DFT results

| crystal | space group | method | result |
|---|---|---|---|
| ScCo2SiC | Cmcm | r²SCAN | Re(ε) at 633 nm 2.1; absorptive part ε$_2$ of the complex permittivity for 633 nm light 22 |
| Mg3Hf2NbN6 | C2/m | r²SCAN | R(450 nm) 30 %; R(550 nm) 21 %; R(633 nm) 17 %; R(650 nm) 16 % |
| LaNi3 | R-3m | r²SCAN | unscreened Drude ħω_p 2.35 eV; minimum unscreened plasma energy over polarizations 2.17 eV; lowest plasmon energy 11.18 eV; −ε′/ε″ (633 nm) 0.08; absorptance averaged over the solar spectrum in the opaque limit 39 %; fraction of daylight transmitted by a 10-nm-thick film 19 % |
| InSbF4 | P21/c | r2SCAN+rVV10 | average net Bader charge per In atom 0.93 e; average net Bader charge per Sb atom 2.22 e; average net Bader charge per F atom -0.79 e |
| La$_2$RhGe$_3$ | Pmm2 | r²SCAN | number of 4s electrons per germanium atom in filled states 1.3; DOS-weighted average of E − E$_F$ over occupied Ge 4s states -8.76 eV; number of 4p electrons per germanium atom in filled states 2.8; DOS-weighted average of E − E$_F$ over occupied Ge 4p states -2.86 eV |
| La$_3$Ir$_2$Cu$_2$Si$_4$ | Immm | r²SCAN | number of 5d electrons per lanthanum atom in filled states 2.3; DOS-weighted average of E − E$_F$ over occupied La 5d states -2.52 eV; number of 4f electrons per lanthanum atom in filled states 0.2; DOS-weighted average of E − E$_F$ over occupied La 4f states -2.02 eV; number of 5d electrons per iridium atom in filled states 8.0; DOS-weighted average of E − E$_F$ over occupied Ir 5d states -3.55 eV |
| BaHfF6 | Fm-3m | HSE06 | computed min. direct gap 9.11 eV; computed band-gap energy (incl. SOC) 9.10 eV; computed direct band gap with SOC 9.10 eV |
| TlBeCrS3 | Cmcm | r²SCAN | distance to the convex hull 41 meV per atom; cohesive energy of the solid 3.97 eV atom⁻¹; ρ 5.08 g/cc; formation energy per atom including spin-orbit coupling -0.905 eV atom⁻¹ |
| Ag$_8$SiTe$_6$ | Pmn2$_1$ | HSE06 | computed energy band gap 1.2 eV |
| Sc$_4$Ag | I4/mmm | r²SCAN | Sc 3d partial density of states at the Fermi level per eV per Sc atom 0.80; Ag 4d partial density of states at the Fermi level per eV per Ag atom 0.057 |
| Fe$_6$B$_2$P | Immm | r²SCAN | number of 3d electrons per iron atom in filled states 6.8; DOS-weighted average of E − E$_F$ over occupied Fe 3d states -2.89 eV; number of 2p electrons per boron atom in filled states 2.8; DOS-weighted average of E − E$_F$ over occupied B 2p states -5.20 eV; number of 3p electrons per phosphorus atom in filled states 3.8; DOS-weighted average of E − E$_F$ over occupied P 3p states -5.90 eV |
| BaPd$_4$Al$_8$ | I4/mmm | r²SCAN | R(450 nm) 51 %; R(550 nm) 53 %; R(633 nm) 55 %; R(650 nm) 55 % |
| Sc$_2$PtGa$_3$ | Pmm2 | r²SCAN | interband ε$_2$ at 0.5 eV 69; interband ε$_2$ at 0.75 eV 37; interband ε$_2$ at 1 eV 26; interband ε$_2$ at 1.25 eV 26; interband ε$_2$ at 1.5 eV 26; interband ε$_2$ at 2 eV 17 |
| ScRh2Sn2 | Pmmn | r²SCAN | bulk modulus B$_0$ 131 GPa |
| V$_6$IrAu | Pm-3 | r²SCAN | magnitude of the spin contribution to the vanadium magnetic moment in the presence of SOC 0.45 μB |
| LaPuBr5 | P21/m | HSE06 | computed min. direct gap 0.67 eV |
| TiAl5 | Cmmm | r²SCAN | nearest-neighbour spacing d(Al–Al) 2.76 Å; Ti–Al nearest-neighbor distance 2.76 Å |
| Ba2CuWO6 | I4/mmm | r²SCAN | average copper spin moment with its induced spin polarisation included 0.94 μB |
| Y$_{12}$Fe$_6$Bi | Im-3 | r2SCAN + spin-orbit coupling | spin part of the magnetisation 0.21 T |
| C10H21Cl2N3OPt | P-1 | r2SCAN+rVV10 | energy separation between the two highest valence bands 0.00 eV |
| Ba$_2$AuGa$_3$Al$_4$ | P-4m2 | r²SCAN | Re(ε) at 633 nm 2.0; absorptive part ε$_2$ of the complex permittivity for 633 nm light 27 |
| Rb$_3$TlZn$_2$F$_8$ | P-3m1 | r2SCAN shifted to the HSE06 gap | long-wavelength limit of the optical refractive index n$_∞$ 1.51; high-frequency dielectric constant 2.29; n at 589 nm 1.53; zero-frequency electronic birefringence Δn(0) 0.011; Δn at 589 nm 0.009; Abbe number 39 |
| Tl$_2$U$_3$TaO$_{12}$ | P-1 | r2SCAN+U | n-type DOS effective mass 15 mₑ; electron effective density of states (Nc) at 300 K 1.5e+21 per cm³; separation between the lowest conduction band and the next one of the same spin 0.02 eV; separation between the spin-up and spin-down conduction band minima 0.01 eV; hole density-of-states effective mass 18 mₑ; effective valence band density of states (300 K) 2e+21 per cm³ |
| Zr$_3$CrAl$_3$Ge$_2$ | P-62m | r²SCAN | shear modulus 70.3 GPa; E 177 GPa; lateral contraction ratio ν 0.26; ρ 5.83 g/cc; bulk modulus 123 GPa; universal anisotropy index (5G_V/G$_R$ + K$_V$/K$_R$ − 6) 0.21 |